At the HSE06 hybrid DFT level, rhombohedral Sr14Sn3P12 in R3 shows a theoretical least direct gap of 1.69 eV, a theoretical band gap with spin-orbit coupling of 1.69 eV and a theoretical least direct gap with spin-orbit coupling of 1.69 eV. According to HSE06 hybrid DFT, tetragonal SrHF in P4/nmm has a theoretical least direct gap of 3.99 eV and a theoretical band gap with spin-orbit coupling of 3.99 eV. At the r2SCAN+U level, Mn2ZrGe4O12 in P4/nbm shows a theoretical least direct gap of 2.37 eV. According to HSE06 hybrid DFT, monoclinic Na3GdI6 in C2 has a theoretical least direct gap of 4.09 eV and a theoretical band gap with spin-orbit coupling of 3.52 eV. According to r2SCAN+U, rhombohedral MnGeF6 in R-3 has a theoretical least direct gap of 4.07 eV. According to HSE06 hybrid DFT, monoclinic Sr4GeBr4 in C2/m has a theoretical least direct gap of 0.94 eV and a theoretical band gap with spin-orbit coupling of 0.90 eV. According to HSE06 hybrid DFT, CsLi2NbS4 in I-42m has a theoretical least direct gap of 3.06 eV and a theoretical band gap with spin-orbit coupling of 3.00 eV. At the r2SCAN+U level, trigonal MnTa2O6 in P-31m shows a theoretical least direct gap of 3.26 eV and a theoretical band gap with spin-orbit coupling of 3.25 eV. At the HSE06 hybrid DFT level, orthorhombic CdC2H3PO3·H2O in Pmn21 shows a theoretical least direct gap of 5.49 eV and a theoretical band gap with spin-orbit coupling of 5.47 eV. According to HSE06 hybrid DFT, C38H30S2 in P-1 has a theoretical least direct gap of 1.55 eV and a theoretical band gap with spin-orbit coupling of 1.55 eV. At the HSE06 hybrid DFT level, monoclinic RbTlFeBr4 in P21 shows a theoretical least direct gap of 3.52 eV and a theoretical band gap with spin-orbit coupling of 3.38 eV. According to HSE06 hybrid DFT, orthorhombic Ba2MnAlS5 in Cmc21 has a theoretical least direct gap of 0.78 eV. According to HSE06 hybrid DFT, La3As2O7Br in P42/mnm has a theoretical least direct gap of 4.26 eV and a theoretical band gap with spin-orbit coupling of 4.27 eV. At the HSE06 hybrid DFT level, wolframite InTaO4 in P2/c shows a theoretical least direct gap of 5.51 eV, a theoretical band gap with spin-orbit coupling of 5.32 eV and a theoretical least direct gap with spin-orbit coupling of 5.50 eV. According to HSE06 hybrid DFT, rhombohedral Y2ZnNiO6 in R-3 has a theoretical least direct gap of 2.95 eV and a theoretical band gap with spin-orbit coupling of 2.56 eV. According to HSE06 hybrid DFT, cubic Cs2KGaH6 in Fm-3m has a theoretical least direct gap of 3.30 eV and a theoretical band gap with spin-orbit coupling of 2.84 eV. According to HSE06 hybrid DFT, monoclinic Bi2MnBr8 in C2/m has a theoretical least direct gap of 3.11 eV and a theoretical band gap with spin-orbit coupling of 2.21 eV. At the HSE06 hybrid DFT level, monoclinic LiP in P21/c shows a theoretical least direct gap of 1.79 eV and a theoretical band gap with spin-orbit coupling of 1.49 eV. At the HSE06 hybrid DFT level, monoclinic La4CuNiO8 in C2/m shows a theoretical least direct gap of 3.16 eV. According to HSE06 hybrid DFT, double perovskite LiSm2IrO6 (remark: 4f levels left out) has a theoretical least direct gap of 1.52 eV. According to HSE06 hybrid DFT, monoclinic FrAg2CuSe2 in C2/m has a theoretical least direct gap of 2.87 eV, a theoretical band gap with spin-orbit coupling of 2.54 eV and a theoretical least direct gap with spin-orbit coupling of 2.80 eV. At the HSE06 hybrid DFT level, monoclinic C16H12Cl2O3 in Cc shows a theoretical least direct gap of 4.08 eV and a theoretical band gap with spin-orbit coupling of 4.06 eV. According to HSE06 hybrid DFT, C9H5NO3 in Pbcn has a theoretical least direct gap of 2.61 eV and a theoretical band gap with spin-orbit coupling of 2.58 eV. At the HSE06 hybrid DFT level, bilayer perovskite Sr3Rh2O7 shows a theoretical least direct gap of 1.14 eV.